Calculated properties

Formula, Symmetry, Case, Method, Ionization potential [eV]
(100) Ruddlesden-Popper SnBa2O4 surface, -, slab thickness = 4.2 Å, HSE12, 5.32
hexagonal K3Bi, P63/mmc, "(0001) surface, 10.9 Å film", hybrid DFT (HSE06), 2.59
Ag2SiTe3, Cmc21, "(010) surface, 11.4 Å film", HSE12s, 5.58
(010) GaCdAgTe3 surface, Cm, slab thickness = 6.7 Å, HISS+SOC, 5.73
In5P2As3, C2, "(100) surface, 4.7 Å film", DFT (r2SCAN), 4.89
(010) AlInBP3 surface, Imm2, slab thickness = 9.2 Å, HSEsol, 5.06
ordered GaTe0.5S0.5, C2/m, "sheet, 2-layer", PBEsol+D3(BJ), 5.26
(010) CdGePAs surface, Cc, slab thickness = 8.2 Å, PBEsol+D3(BJ), 5.15